DFT results

1. La2NP (R-3m), -4.5% biaxial strain in the (0001) plane, other dimensions held: vdW-DF2 (remark: doubtful) DOS near EF (about ±0.2 eV) 0.126 states/eV per atom
2. Ti2VMoSi4 (Pmm2): PBE DOS near EF (about ±0.2 eV) 0.608 states/eV per atom
3. Pb2TaSnO6 (P4/mmm): PBE DOS near EF (about ±0.2 eV) 0.258 states/eV per atom
4. NbSi2Zr (Pmmm), under an applied pressure of 10 GPa: PBE DOS near EF (about ±0.2 eV) 0.544 states/eV per atom